DFT results

When a Sn-on-Mo substitution (Sn_{Mo}) in 2H-molybdenum diselenide is calculated with r²SCAN+rVV10 with HSE06 band edges, the (+/0) charge transition level above the VBM is 0.12 eV, the (+/0) charge transition level below the CBM is 1.27 eV, the (0/-) charge transition level above the VBM is 0.55 eV, the (0/-) charge transition level below the CBM is 0.84 eV, the (-/2-) charge transition level above the VBM is 0.95 eV and the (-/2-) charge transition level below the CBM is 0.45 eV.
When Li on Ti's site in anatase TiO2 (space group I41/amd) is calculated with DD-RSH-CAM, the (2+/+) charge transition level above the VBM is 1.47 eV, the (2+/+) charge transition level below the CBM is 3.19 eV, the (+/0) charge transition level above the VBM is 1.92 eV and the (+/0) charge transition level below the CBM is 2.74 eV.
We ran r²SCAN with HSE06 band edges on interstitial Na in BN (space group F-43m) (remark: the carriers may be the host's own; a lower state may be missing; the host's gap may be too narrow) and found that its (+/0) charge transition level above the VBM is 4.77 eV and its (+/0) charge transition level below the CBM is 1.02 eV.
We ran DD-r²SCAN on Li on Ga's site next to Li on Ga's site in β-Ga2O3 (space group C2/m) (in its lowest form at each charge) (remark: not checked against measurements) and found that its (0/-) charge transition level above the VBM is 2.61 eV, its ∂(ε(0/-1) − E_VBM)/∂P is -6 meV/GPa and its pressure derivative of the (0/-1) level depth below the conduction-band minimum is 51 meV/GPa.
When interstitial Cr in HfO2 (space group Pca21) is calculated with HSE06 (remark: a lower state may be missing; less sure for a partly filled d or f shell; a charge may not be stable; an unsure finite-size correction; the carriers may be the host's own; the host's gap may be too narrow; this method missed its lab check), the (5+/4+) charge transition level above the VBM is 0.00 eV and the (5+/4+) charge transition level below the CBM is 6.07 eV.
We ran HSE06 on a Ta interstitial (Ta_{i}) in wurtzite gallium nitride (space group #186) (global-minimum configuration found for each charge state) (remark: the same atoms are lower as another defect; not checked against measurements) and found that its (3+/2+) charge transition level above the VBM is 2.20 eV, its ∂(ε(+3/+2) − E_VBM)/∂P is 0 meV/GPa and its pressure derivative of the (+3/+2) level depth below the conduction-band minimum is 38 meV/GPa.
When a Zn-vacancy complex (V_{Si}–Zn_{Si}) in diamond cubic silicon (space group #227) (global-minimum configuration found for each charge state) is calculated with r²SCAN (remark: the spin is unsure), the (-/2-) charge transition level above the VBM is 0.75 eV, the ∂(ε(-1/-2) − E_VBM)/∂P is 84 meV/GPa and the pressure derivative of the (-1/-2) level depth below the conduction-band minimum is -102 meV/GPa.
We ran DD-RSH-CAM on a Ti-on-Li substitution (Ti_{Li}) in ferroelectric lithium niobate (space group #161) (remark: less sure for a partly filled d or f shell; a charge may not be stable; this method missed its lab check) and found that its (2+/+) charge transition level above the VBM is 5.23 eV, its (2+/+) charge transition level below the CBM is 1.07 eV, its (+/0) charge transition level above the VBM is 5.23 eV and its (+/0) charge transition level below the CBM is 1.06 eV.